At the r2SCAN+rVV10 level, calcium ferrate(VI) (CaFeO4) in I41/a shows a mean atomic volume of 12 Å3/atom.

At the SevenNet-l3i5 (machine-learned potential) level, B4N2PAs in R3m (+1.6% uniaxial strain along [11-20]) shows a strain energy Es of 1.037 meV atom⁻¹ and an applied uniaxial stress (σ > 0 for tension) of 2.354 GPa.

According to DFT (PBEsol), BiAu2In in P1 has a near-Fermi-level density of states (DOS, window half-width ≈ 0.4 eV) of 0.386 states/eV per atom and a maximum phonon frequency at Γ (simulation cell) of 124.2 cm⁻¹.

At the AM05 level, GaYN2 in P3m1 shows a mean atomic volume of 15 Å3/atom.

At the DFT (LDA) level, Al3Mn4Si in P4/mmm shows a net spin moment of 0.7 μ_B/atom.

At the DFT (PBEsol) level, InAlLa2O6 in R-3 shows a static k value of 34.

At the PET-MAD-S 1.6+D3(BJ) (machine-learned potential) level, InSbS3 in C2/m (-0.5% biaxial strain in the (100) plane) shows a mean atomic volume of 24 Å3/atom.

According to LDA+SOC, Ga3InAs2Sb2 in Pmm2 has a mean atomic volume of 26 Å3/atom.

According to DFT (r2SCAN), beryllium (Be) in P63/mmc has a unit cell dimension a of 2.260 angstrom, a c of 3.577 angstrom, a mass per unit volume of 1.891 g/cm³, an avg. NN distance rNN of 2.214 angstrom and a Be–neighbour distance averaged over the 12 closest atoms of 2.237 angstrom. When it is measured, a = 2.27, c = 3.59 Å (hcp, 298 K) and the density is 1.83 g/cm³ (wire).

According to DFT (LDA), rubidium silicide (RbSi) in P3m1 has a near-Fermi-level density of states (DOS, window half-width ≈ 0.2 eV) of 0.355 states/eV per atom and an average vF of 3.856 10⁵ m/s.

According to DFT (LDA), titanium trisulfide (TiS3) in Cmcm (ε_biax = +1.5% in the (010) plane) has a wavenumber of the lowest-lying optical phonon at the Brillouin zone centre (negative if imaginary) of 65.43 cm⁻¹.

At the rVV10 level, PbCaCl2I2 in P-1 shows a ΔEf of -1.7 eV/atom.

According to DFT (PBEsol), Tl3ClBr2 in P-3m1 has an elastic stiffness c33 of 25.59 GPa, an elastic stiffness c44 of 14.84 GPa, a ν_VRH of 0.348, a longitudinal sound velocity vl (polycrystalline) of 2.188 km/s, a polycrystalline transverse sound velocity of 1.057 km/s and a Debye temperature (elastic) of 109.1 K.

According to DFT (r2SCAN), AgCu in P-3m1 has a bulk resistivity at room temperature of 3 uOhm cm.

According to HISS, VNi in P4/mmm has a near-Fermi-level density of states (DOS, window half-width ≈ 0.2 eV) of 0.552 states/eV per atom, an average vF of 5.755 10⁵ m/s, a G_Hill of 96.83 GPa, a VRH Young's modulus of 255.7 GPa, an elastic stiffness c11 of 473.5 GPa and an elastic stiffness c12 of 88.63 GPa.

According to DFT (r2SCAN), In2B3As3Sb2 in Imm2 (P = 16 GPa) has a mean atomic volume of 18 Å3/atom.

According to DFT (PBEsol), Sc4CuRu3 in Im-3m has a mass per unit volume of 7.088 g/cm³, an avg. NN distance rNN of 2.750 angstrom, a unit cell dimension a of 6.351 angstrom, a Ru–neighbour distance averaged over the 8 closest atoms of 2.750 angstrom and a Cu–neighbour distance averaged over the 8 closest atoms of 2.750 angstrom.

According to DFT (r2SCAN), silver indium sulfide (AgInS2) in Pmn21 has a unit cell dimension a of 4.139 angstrom, a lattice parameter b of 8.314 angstrom, a c of 5.803 angstrom, a mass per unit volume of 4.770 g/cm³ and an avg. NN distance rNN of 2.450 angstrom. When AgInS2 (chalcopyrite, I-42d) is measured, the density is 5 g/cm³ (X-ray).

At the DFT (PBEsol) level, Be2Zn4S5Se in P3m1 shows a bulk modulus B of 80 GPa.

At the hybrid DFT (HSE06) level, C49-titanium disilicide (uniaxial ε_[001] = +4.5%, ε⊥ = 0) shows a calculated Eg of 0.0 eV. Experiment gives unstrained TiSi2 (C49, Cmcm) a band gap of 0 eV (metallic, no gap).

According to r2SCAN+D3(BJ)-ATM, LaBaN in P4/nmm has a ΔEf of -0.9 eV/atom.

At the SG4 level, AuRb2CsF4 in Imm2 (remark: doubtful) shows an average electronic part of the relative permittivity of 2.732 and an orientationally averaged refractive index in the long-wavelength limit of 1.653.

According to hybrid DFT (HSE06), Pb5SSeTe3 in R3m has a ΔEf of -0.5 eV/atom.

At the DFT (PBEsol) level, Au8WTa in Cmmm shows a ΔEf of 0.0 eV/atom.